| compound | symmetry | system | theory | minimum optical phonon frequency ω_min at the Γ point (imaginary modes negative) [cm⁻¹] |
|---|---|---|---|---|
| Na2ThAs2 | P-3m1, #164 | -1.2% biaxial strain in the (11-20) plane | hybrid DFT (HSE06) | 101.4 |